{"compound": "Ir3Si2", "space_group": "P-3m1", "method": "DFT (r2SCAN)", "theoretical electronic band gap [eV]": 0.00}
{"compound": "BaHOBr", "space_group": "P63mc, no. 186", "method": "r²SCAN+D3(BJ)", "remark": "doubtful", "hole eff. mass (directional harmonic avg.) [m₀]": 1.997}
{"compound": "B4 MgS", "method": "DFT (r2SCAN)", "hole eff. mass (directional harmonic avg.) [m₀]": 0.750}
{"compound": "HfNbPt2Si2", "space_group": "Pmn21", "method": "DFT (r2SCAN)", "density of electronic states g(E) within roughly 0.4 eV on either side of the Fermi level [states/eV per atom]": 0.433}